First-principles data

compound	symmetry	case	method	result
MgSc2ZrN4	I-42m	-	PBEsol	hole mass (harmonic mean over directions) 1.742 m_e; shear modulus (Hill average) 45.67 GPa; Young's modulus (Hill average) 123.4 GPa; elastic constant C11 167.4 GPa; elastic constant C12 121.3 GPa
SnBa$_2$I$_6$	C2/m, No. 12	at the lattice parameters of Sr$_2$SnI$_6$	DD-r²SCANH	calculated band gap 3.55 eV